Compound  Space group  System  Theory  Remark  Result
tetragonal ThAl4C4  I4/m  electrons  HSE06 + spin-orbit coupling  -  maximum S²σ/τ at 300 K 12 ×10¹⁰ W/(m K² s); maximum S²σ/τ at 600 K 24 ×10¹⁰ W/(m K² s); maximum S²σ/τ at 900 K 35 ×10¹⁰ W/(m K² s)
rhombohedral Ba2CaV2O8  R-3m  -  r²SCAN  has imaginary modes  optical dielectric constant 3.70; refractive index (RI) 1.92; n_max − n_min 0.033; below-gap reflectance 0.100; optical polarizability 22.1 Å³ per formula unit; highest LO frequency of the IR-active modes 1013 cm⁻¹
YCrO3  R-3c  -  r2SCAN+U  has imaginary modes; without LO-TO splitting  highest phonon wavenumber at q = 0 (without LO–TO splitting) 751 cm⁻¹
hexagonal NbGe2  P6222  -  r²SCAN  -  temperature coefficient of resistivity at 300 K 0.37 % per K; ρ(77 K) 7.4 uOhm cm; resistivity of a 8 nm nanowire along the most favorable of the three axes at 300 K 59 uOhm cm; current-weighted average electron MFP ⟨ℓ⟩ at 300 K 4.2 nm; transport relaxation time τtr (Drude model, 300 K) 7.2 fs; electronic thermal conductivity κe at 300 K estimated using the Wiedemann-Franz law 13 W m⁻¹ K⁻¹
Pr2O2Se  P-3m1  at 600 K  r²SCAN  -  lattice contribution to the thermal conductivity along a within one grain of size 100 nm 5.1 W m⁻¹ K⁻¹; phonon thermal conductivity in the b direction inside one 100 nm grain 5.1 W m⁻¹ K⁻¹; c-axis lattice thermal conductivity of a single 100 nm grain 3.4 W m⁻¹ K⁻¹
SrZnF4  Cmc21  -  r²SCAN  -  second-order elastic constant C44 21.3 GPa; second-order elastic constant C55 45.5 GPa; second-order elastic constant C66 28.0 GPa
monoclinic Sr3CoRhO6  C2/c  -  r2SCAN+U  -  Rh rms displacement from equilibrium along a, ⟨u_a²⟩^(1/2), at 298 K 0.059 Å; rms displacement u_rms of Rh along [010] at T = 298 K 0.060 Å; root-mean-square displacement of rhodium along the c axis at 298 K 0.059 Å; O rms displacement from equilibrium along a, ⟨u_a²⟩^(1/2), at 298 K 0.091 Å; rms displacement u_rms of O along [010] at T = 298 K 0.088 Å; root-mean-square displacement of oxygen along the c axis at 298 K 0.084 Å
triclinic WO3  P-1  electrons  r2SCAN + spin-orbit coupling  -  Seebeck coefficient at 300 K and a carrier concentration of 1e+18 cm⁻³ -564 uV/K; Seebeck coefficient at 300 K and a carrier concentration of 1e+19 cm⁻³ -366 uV/K; Seebeck coefficient at 300 K and a carrier concentration of 1e+20 cm⁻³ -169 uV/K; Seebeck coefficient at 300 K and a carrier concentration of 1e+21 cm⁻³ -29 uV/K